Calculated properties

| Compound | Symmetry | Theory | Result |
|---|---|---|---|
| Y₃Sb₂Se | Immm | r²SCAN+rVV10 | band centre from the Fermi level (filled shells, Se 4p) -4.80 eV |
| La₄GeAs₂Te | P2/m | r²SCAN+rVV10 | band centre from the Fermi level (filled shells, Ge 4p) -0.81 eV; electrons per atom (filled shells, As 4s) 1.5; band centre from the Fermi level (filled shells, As 4s) -9.96 eV; electrons per atom (filled shells, As 4p) 3.8; band centre from the Fermi level (filled shells, As 4p) -1.99 eV; electrons per atom (filled shells, Te 5s) 1.6 |
| V₄SiTe₈ | F4̄3m | r²SCAN+rVV10 | band centre from the Fermi level (filled shells, Te 5p) -3.03 eV |
| Y₂ZrSb₃ | I4/mmm | r²SCAN+rVV10 | band centre from the Fermi level (filled shells, Sb 5p) -2.98 eV |
| La₆SnTe₅ | C2/m | r²SCAN+rVV10 | band centre from the Fermi level (filled shells, Sn 5p) -1.60 eV; electrons per atom (filled shells, Te 5s) 1.6; band centre from the Fermi level (filled shells, Te 5s) -12.17 eV; electrons per atom (filled shells, Te 5p) 4.4; band centre from the Fermi level (filled shells, Te 5p) -3.92 eV |
| Y₄GePS₂ | P2/m | DFT (r2SCAN) | band centre from the Fermi level (filled shells, P 3p) -3.19 eV; electrons per atom (filled shells, S 3p) 4.7; band centre from the Fermi level (filled shells, S 3p) -4.96 eV |
| Sn3SbAs4 | Cmmm | DFT (r2SCAN) | band centre from the Fermi level (filled shells, Sb 5p) -3.93 eV; electrons per atom (filled shells, As 4s) 1.7; band centre from the Fermi level (filled shells, As 4s) -10.85 eV; electrons per atom (filled shells, As 4p) 3.6; band centre from the Fermi level (filled shells, As 4p) -3.29 eV |
| GaTi4Te8 | F-43m | r²SCAN+rVV10 | band centre from the Fermi level (filled shells, Te 5s) -11.16 eV; electrons per atom (filled shells, Te 5p) 4.4; band centre from the Fermi level (filled shells, Te 5p) -2.73 eV |
| Rb2TlCdBr6 | P21/c | r²SCAN+rVV10 | band centre from the Fermi level (filled shells, Cd 4d) -8.29 eV; electrons per atom (filled shells, Br 4p) 5.6; band centre from the Fermi level (filled shells, Br 4p) -2.31 eV |
| Hf₄V₂C₃S₃ | C2/c | DFT (r2SCAN) | band centre from the Fermi level (filled shells, S 3p) -5.35 eV |
| CsLuCuTe₃ | P2₁/m | r²SCAN+rVV10 | band centre from the Fermi level (filled shells, Cu 3d) -2.40 eV; electrons per atom (filled shells, Te 5s) 1.8; band centre from the Fermi level (filled shells, Te 5s) -10.60 eV; electrons per atom (filled shells, Te 5p) 4.7; band centre from the Fermi level (filled shells, Te 5p) -1.99 eV |
| Rb₂U₂SnSe₆ | C2/m | r²SCAN+rVV10 | band centre from the Fermi level (filled shells, Sn 5s) -5.68 eV; electrons per atom (filled shells, Sn 5p) 1.6; electrons per atom (filled shells, Se 4p) 4.6; band centre from the Fermi level (filled shells, Se 4p) -2.79 eV |
| Hf₄GaC₂As | P6̄m2 | DFT (r2SCAN) | band centre from the Fermi level (filled shells, C 2p) -3.49 eV; electrons per atom (filled shells, As 4s) 1.5; band centre from the Fermi level (filled shells, As 4s) -11.25 eV; electrons per atom (filled shells, As 4p) 3.7; band centre from the Fermi level (filled shells, As 4p) -3.21 eV |
| RhIn₆Bi₂ | P6̄2m | r²SCAN+rVV10 | band centre from the Fermi level (filled shells, Bi 6s) -10.77 eV; electrons per atom (filled shells, Bi 6p) 3.2; band centre from the Fermi level (filled shells, Bi 6p) -2.96 eV |
| La₆SbS₅ | C2/m | r²SCAN+rVV10 | band centre from the Fermi level (filled shells, Sb 5p) -2.44 eV; electrons per atom (filled shells, S 3p) 4.5; band centre from the Fermi level (filled shells, S 3p) -4.56 eV |
| Ba₄LaS₅ | I4/m | r²SCAN+rVV10 | band centre from the Fermi level (filled shells, S 3p) -3.84 eV |
| Y₄Cu₅As₈ | Amm2 | DFT (r2SCAN) | band centre from the Fermi level (filled shells, As 4p) -3.68 eV |
| Rb₂Tl₂Te₂Se | C2/m | r²SCAN+rVV10 | band centre from the Fermi level (filled shells, Te 5s) -10.68 eV; electrons per atom (filled shells, Te 5p) 4.6; band centre from the Fermi level (filled shells, Te 5p) -1.91 eV; electrons per atom (filled shells, Se 4p) 4.8; band centre from the Fermi level (filled shells, Se 4p) -1.94 eV |
| Sn₂SbSe₃ | Immm | r²SCAN+rVV10 | band centre from the Fermi level (filled shells, Sb 5p) -4.00 eV; electrons per atom (filled shells, Se 4p) 4.4; band centre from the Fermi level (filled shells, Se 4p) -4.06 eV |
| Cu₅Sn₂Te₇ | C2 | r²SCAN+rVV10 | band centre from the Fermi level (filled shells, Te 5s) -11.68 eV; electrons per atom (filled shells, Te 5p) 4.5; band centre from the Fermi level (filled shells, Te 5p) -3.23 eV |
| Li4CuPu3S8 | R-3m | DFT (r2SCAN) | band centre from the Fermi level (filled shells, S 3p) -2.86 eV |
| BiAlSe₂ | C2/c | r²SCAN+rVV10 | band centre from the Fermi level (filled shells, Se 4p) -3.13 eV |
| La₂Fe₅C₄ | Fmmm | DFT (r2SCAN) | band centre from the Fermi level (filled shells, C 2p) -4.67 eV |
| LaRu₂SiC | Cmcm | DFT (r2SCAN) | band centre from the Fermi level (filled shells, Si 3p) -3.34 eV; electrons per atom (filled shells, C 2p) 3.0; band centre from the Fermi level (filled shells, C 2p) -4.02 eV |
| Cs₃Tl₂Te₄ | C2/c | r²SCAN+rVV10 | band centre from the Fermi level (filled shells, Te 5s) -10.59 eV; electrons per atom (filled shells, Te 5p) 4.7; band centre from the Fermi level (filled shells, Te 5p) -1.75 eV |
| Zr₂V₄Si₃C₃ | C2/c | DFT (r2SCAN) | band centre from the Fermi level (filled shells, C 2p) -4.28 eV |
| Zr2SbSe2 | R-3m | r²SCAN+rVV10 | band centre from the Fermi level (filled shells, Se 4p) -3.59 eV |
| AgPb2Cl6 | P42/mnm | r²SCAN+rVV10 | band centre from the Fermi level (filled shells, Cl 3p) -2.35 eV |
| Zn₄InAs₃ | R3̄m | DFT (r2SCAN) | band centre from the Fermi level (filled shells, As 4s) -11.37 eV; electrons per atom (filled shells, As 4p) 4.5; band centre from the Fermi level (filled shells, As 4p) -3.39 eV |
| HoMnCu4P3 | Pnma | DFT (r2SCAN) | band centre from the Fermi level (filled shells, P 3p) -4.71 eV |
| BaPdScS₃ | Cmcm | DFT (r2SCAN) | band centre from the Fermi level (filled shells, S 3p) -3.10 eV |
| RbYbInTe₃ | Cmcm | r²SCAN+rVV10 | band centre from the Fermi level (filled shells, In 5s) -7.27 eV; electrons per atom (filled shells, In 5p) 1.8; electrons per atom (filled shells, Te 5s) 1.7; band centre from the Fermi level (filled shells, Te 5s) -11.76 eV; electrons per atom (filled shells, Te 5p) 4.6; band centre from the Fermi level (filled shells, Te 5p) -3.17 eV |